crystal  symmetry  theory  result
In2 Mg1 Se4  R-3m  r²SCAN+rVV10  density-of-states mass of conduction electrons 0.14 mₑ; N_c at room temperature 1.3e+18 cm^-3; spacing of the two lowest CBs 1.08 eV; hole eff. mass 2.4 mₑ; effective hole mass for density of states calculations 7.8 mₑ; effective DOS N_v (T = 300 K) 5.5e+20 cm^-3
Fe2 Mg1 O6 Pa1  R3  r²SCAN+U  density-of-states mass of conduction electrons 6.7 mₑ; N_c at room temperature 4.3e+20 cm^-3; energy offset of the next same-spin conduction band 0.07 eV; absolute energy difference between the majority- and minority-spin conduction band edges 0.70 eV; hole eff. mass 11 mₑ; effective hole mass for density of states calculations 12 mₑ
Cu5(NH3)4(CN)6  P2_1/c  r²SCAN+rVV10  density-of-states mass of conduction electrons 16 mₑ; N_c at room temperature 1.7e+21 cm^-3; energy offset of the next same-spin conduction band 0.89 eV; hole eff. mass 3.2 mₑ; in-plane hole effective mass 2.2 mₑ; effective hole mass for density of states calculations 6.5 mₑ
Cs2AlHF4  P4/mmm  DFT (r2SCAN)  density-of-states mass of conduction electrons 0.93 mₑ; N_c at room temperature 2.3e+19 cm^-3; spacing of the two lowest CBs 1.66 eV; hole eff. mass 6.0 mₑ; effective hole mass for density of states calculations 12 mₑ; effective DOS N_v (T = 300 K) 1e+21 cm^-3
Bi2 In1 O6 Tl1  R3  DFT (r2SCAN)  density-of-states mass of conduction electrons 4.6 mₑ; N_c at room temperature 2.5e+20 cm^-3; spacing of the two lowest CBs 1.88 eV; hole eff. mass 4.1 mₑ; effective hole mass for density of states calculations 13 mₑ; effective DOS N_v (T = 300 K) 1.2e+21 cm^-3
At2 Sr2 Te1  P-3m1  r²SCAN+rVV10  density-of-states mass of conduction electrons 1.3 mₑ; N_c at room temperature 3.6e+19 cm^-3; spacing of the two lowest CBs 1.53 eV; hole eff. mass 0.81 mₑ; effective hole mass for density of states calculations 0.82 mₑ; effective DOS N_v (T = 300 K) 1.9e+19 cm^-3
Ni1 O8 V3  P1  r²SCAN+U  density-of-states mass of conduction electrons 4.3 mₑ; N_c at room temperature 2.2e+20 cm^-3; energy offset of the next same-spin conduction band 0.27 eV; absolute energy difference between the majority- and minority-spin conduction band edges 0.27 eV; hole eff. mass 3.9 mₑ; effective hole mass for density of states calculations 4.4 mₑ
Bi1 Fr1 O8 Se2  R-3  DFT (r2SCAN)  density-of-states mass of conduction electrons 0.68 mₑ; N_c at room temperature 1.4e+19 cm^-3; spacing of the two lowest CBs 1.26 eV; hole eff. mass 8.3 mₑ; effective hole mass for density of states calculations 14 mₑ; effective DOS N_v (T = 300 K) 1.3e+21 cm^-3
Na3 Sb1 Sc2 Se6  C2/m  DFT (r2SCAN)  density-of-states mass of conduction electrons 2.2 mₑ; N_c at room temperature 8.3e+19 cm^-3; spacing of the two lowest CBs 0.05 eV; hole eff. mass 1.1 mₑ; effective hole mass for density of states calculations 4.1 mₑ; effective DOS N_v (T = 300 K) 2.1e+20 cm^-3
Ag2 Ho1 Te4 Y1  Cmm2  r²SCAN+rVV10  density-of-states mass of conduction electrons 0.76 mₑ; N_c at room temperature 1.7e+19 cm^-3; spacing of the two lowest CBs 0.05 eV; hole eff. mass 0.44 mₑ; effective hole mass for density of states calculations 0.43 mₑ; effective DOS N_v (T = 300 K) 7e+18 cm^-3
Cl6 Cr1 Tl1 Y1  C2  r²SCAN+U+rVV10  density-of-states mass of conduction electrons 9.9 mₑ; N_c at room temperature 7.9e+20 cm^-3; energy offset of the next same-spin conduction band 1.49 eV; absolute energy difference between the majority- and minority-spin conduction band edges 1.35 eV; hole eff. mass 12 mₑ; effective hole mass for density of states calculations 8.2 mₑ
Hf1 O3 Sr1  P4/mbm  DFT (r2SCAN)  density-of-states mass of conduction electrons 1.0 mₑ; N_c at room temperature 2.6e+19 cm^-3; spacing of the two lowest CBs 0.00 eV; hole eff. mass 1.8 mₑ; effective hole mass for density of states calculations 3.3 mₑ; effective DOS N_v (T = 300 K) 1.5e+20 cm^-3